Computed values

Q: What does DFT-r2SCAN give for N on O's site in amorphous In-Ga-Zn oxide (In:Ga:Zn = 4:1:1) (mean over sites, Fermi level at the conduction band minimum, against ½N2 and ½O2) (remark: a learned potential made the glass; not checked against measurements, and a related check on crystals missed)?
A: The formation energy (charge +1) is 5.24 eV and the formation energy (charge -1) is 4.56 eV.

Task: estimate the DFT-r2SCAN result for an O atom (bonded to 1 In and 2 Ga; 3.67 Å from the defect) at interstitial H (charge -1; as a hydroxyl; nearest metals Ga at 2.4 Å, Ga at 2.5 Å, Zn at 2.5 Å, Zn at 2.7 Å and In at 2.9 Å) in InGaZnO4 (amorphous, low density, 5.53 g/cm³) (remark: not checked against measurements; a learned potential made the glass; metals trap two of the electrons, and in HSE06 such forms are almost never as stable as charge +1; includes a lasting rearrangement of the glass; without the cell's charged background, about 0.2 eV higher per unit of positive charge; with the core hole its sign may differ).
Answer: initial-state O 1s binding-energy shift (relative to its element's mean in the defect-free film) 0.77 eV and initial-state O 1s binding-energy shift (relative to the same atom without the defect) 0.02 eV

Task: estimate the optB88-vdW//PBE0-D3(BJ) result for the gas-phase reaction cyclo[C(CH(CH3)2)CH2CH2C(CH3)CHCH] → cyclo[C(C(CH3)2)CH2CHC(CH3)CHCH] + H2 (remark: the same calculation in ωB97M-V missed its lab check on main-group barriers).
Answer: activation enthalpy at 298 K (one step) 389.2 kJ/mol

Q: What does PBE0-D3(BJ)/SMD//B3LYP-D4 with no outer waters give for the ligand exchange reaction [Pt(H2O)4]²⁺ + C3H4N2 → [Pt(C3H4N2)(H2O)3]²⁺ + H2O in water (ligand, in any protonation state: imidazole) (remark: the same calculation in ωB97M-V/SMD missed its lab check; the method's mean absolute error on like measurements is 8.8 log units)?
A: The log10 of the binding constant at 25 °C is 16.7.

Q: What does CCSD(T)//PBE0-D3(BJ) give for the gas-phase reaction AlFI2 → AlFI + I (remark: not checked against measurements)?
A: The reaction enthalpy at 298 K is 330.5 kJ/mol.

Q: What does DFT-r2SCAN give for La- and Nb-codoped o-ZrO2 (Pca2₁), La at 6.25% and Nb at 6.25% of the cation sublattice ((001)-oriented film at -2% biaxial strain, single Zr28La2Nb2O64 special quasirandom structure) (remark: not checked against measurements)?
A: The lattice constant a is 5.206 Å, the lattice constant b is 5.006 Å and the lattice constant c is 5.201 Å.

Q: What does binary-encounter-Bethe (BEB) theory on Hartree-Fock orbitals with an ωB97M-V threshold give for gaseous P(vinyl) (name: vinylphosphorus) (remark: not checked against measurements)?
A: The total electron-impact ionization cross section at 10 eV is 0.116 Å², the total electron-impact ionization cross section at 12 eV is 0.762 Å², the total electron-impact ionization cross section at 15 eV is 1.97 Å², the total electron-impact ionization cross section at 20 eV is 3.82 Å², the total electron-impact ionization cross section at 30 eV is 6.42 Å² and the total electron-impact ionization cross section at 50 eV is 8.29 Å².

Task: estimate the r²SCAN+rVV10 result for the etch step (*N)2SiF2 + HF(g) + HF(g) → (*N)SiF3 + *NH + HF(g) (HF breaking the Si-N back bond, with a second HF as the proton's relay; once the site has reacted with 1 HF) on a-Si3N4 surface at coverages of 4.3 nm⁻² for NH2 and 4.3 nm⁻² for NH (attack on the 1.73 Å bond of the Si with pre-reaction bonds to F (1.59, 1.61 Å) and N (1.73, 1.75 Å), in a cell of 1.16 nm²) (remark: its edge-sharing tetrahedra may be unusually reactive; one patch of a glass that a learned potential made; one site of one small amorphous model; the surface is metastable, as it has a lower form).
Answer: length of the new Si-F bond in the product 1.58 Å and length of the new N-H bond in the product 1.02 Å

Q: What does HSE06 ΔSCF on r²SCAN+rVV10 geometries give for a C atom (in a molecule with no bond to the surface; bonded to 2 O and C) of intact adsorbed acetic acid on amorphous SiO2 with 4.1 OH per nm² (coverage 0.69 per nm²) (remark: not checked against measurements; one small patch, and a learned potential made the glass; the surface is metastable, as it has a lower form)?
A: The core-level C 1s binding-energy shift (relative to C bonded to 2 O and C in gaseous AcOH) is 0.09 eV.

Task: estimate the RPBE ΔSCF on r²SCAN+rVV10 geometries result for a Cl atom (bonded to Mo, and to Ir of the surface; Cl-Mo 2.41 Å, Cl-surface Ir 2.39 Å; one of 2 alike) of intact adsorbed MoCl5 on bare Ir(111) (coverage 0.98 per nm²) (remark: its lab check passed, but had no case like this; may be in another magnetic state).
Answer: core-level Cl 2p3/2 binding energy (from the Fermi level, calibrated to one measured line) 198.33 eV

Q: What does DFT-HSE06 give for Cu on Zr's site in monoclinic ZrO2 (space group P21/c) (charge -2, spin 1/2, about C1 symmetry, nucleus: Zr with 7 O at 1.99 to 2.29 Å, 3.75 Å from the atom with the most spin)?
A: The net spin on the atom (in its Voronoi cell) is 0.005 electrons, the net s spin on the atom (in its PAW sphere) is 0.001 electrons and the net d spin on the atom (in its PAW sphere) is 0.005 electrons.

Task: estimate the DFT-HSE06 result for an O vacancy with added F near the interface of Al2O3 on GaN(0001) (GaN(0001)/a-Al2O3, Ga face, interface 1, distance 0.8 Å into a-Al2O3) (remark: one site in one model; a lower structure may be missing; not checked against measurements).
Answer: passivation reaction energy (negative if exothermic) exchanging atoms with F2 molecules (Fermi level at mid-gap of GaN) -5.07 eV and passivation reaction energy (negative if exothermic) from HF, releasing 1/2 H2 (Fermi level at mid-gap of GaN) -2.16 eV